Within r2SCAN meta-GGA, a Ga atom (bonded to 5 O; 2.82 Å from the defect) at interstitial H (charge +1; as a hydroxyl; nearest metals Ga at 2.3 Å, Ga at 2.6 Å, Ga at 2.8 Å, Ga at 2.8 Å and Ga at 2.8 Å) in amorphous In-Ga oxide (In:Ga = 1:5) (remark: such values missed their lab check; a learned potential made the glass) is found to have a ⁷¹Ga quadrupolar coupling constant C_Q of 14.9 MHz and an EFG asymmetry parameter η of 0.68. Within LAK on r²SCAN geometries, a Ga atom (bonded to 5 O; 2.59 Å from the defect) at interstitial H (charge -1; as a hydroxyl; nearest metals Ga at 2.4 Å, Ga at 2.6 Å, Ga at 2.9 Å, Zn at 3.0 Å and Ga at 3.1 Å) in amorphous Ga-Zn-O with Ga:Zn = 2:1 (remark: such values missed their lab check; a learned potential made the glass; metals trap two of the electrons) is found to have a ⁷¹Ga quadrupolar coupling constant C_Q of -10.0 MHz. A Ga atom (bonded to 4 O at 1.81 to 1.91 Å) (the higher in coupling of 2 such) in amorphous In-Ga oxide (In:Ga = 1:2) (defect-free, quenched sample 4) was studied in r2SCAN meta-GGA (remark: such values missed their lab check; a learned potential made the glass), where its ⁷¹Ga quadrupolar coupling constant C_Q equals 18.7 MHz and its EFG asymmetry parameter η equals 0.78. Within r2SCAN meta-GGA, a Ga atom (bonded to 5 O at 1.90 to 1.97 Å) in amorphous Ga-Zn-O with Ga:Zn = 5:1 (pristine, quenched model 3) (remark: such values missed their lab check; a learned potential made the glass) is found to have a ⁷¹Ga quadrupolar coupling constant C_Q of 18.0 MHz and an EFG asymmetry parameter η of 0.22.